Computed values

| compound | symmetry | system | method | remark | result |
|---|---|---|---|---|---|
| Pb2GeBr6 | R-3m, rhombohedral | - | DFT (LDA) | doubtful | hole mass (harmonic mean over directions) 0.885 m_e |
| ordered Mg0.5Hg0.5S0.75Se0.25 | R3m, rhombohedral | - | DFT-r2SCAN | - | hole mass (harmonic mean over directions) 0.296 m_e; median energy of the optical transitions 5.412 eV |
| TiAl2O5 | Pnnm, orthorhombic | under biaxial strain of +1% in the (010) plane | DFT-r2SCAN | doubtful | hole mass (harmonic mean over directions) 3.827 m_e |
| In2ScYN4 | I-4m2, tetragonal | - | mBJ | doubtful | hole mass (harmonic mean over directions) 1.465 m_e |
| ordered Hf0.5Ti0.5PtS4 | P2/m, monoclinic | - | rMS-RPBEl | - | hole mass (harmonic mean over directions) 0.581 m_e |
| Pb2STe | I-42d | - | DFT-r2SCAN | doubtful | hole mass (harmonic mean over directions) 0.600 m_e |
| Li2MgSiS2Se2 | Pm, monoclinic | ordered Pm structure with 58% unlike-atom pairs | AK13 | doubtful | hole mass (harmonic mean over directions) 1.868 m_e |
| C6Al2Cl10N2S4 | P-1, triclinic | P = 1.5 GPa | rVV10 | - | hole mass (harmonic mean over directions) 2.838 m_e |